Y2ScGaN4 [R-3m] by LDA => directional harmonic mean hole mass ⟨1/m_h*⟩⁻¹ 0.569 m₀, Voigt–Reuss–Hill shear modulus 92.39 GPa, Young's modulus (Voigt–Reuss–Hill average) 240.2 GPa, C11 351.6 GPa, C12 143.1 GPa